Computed values

[BEEF-vdW] Ga6VTi5 (space group Immm, no. 71) (remark: doubtful: it includes the strain energy of another functional's geometry): E_f = -0.40 eV per atom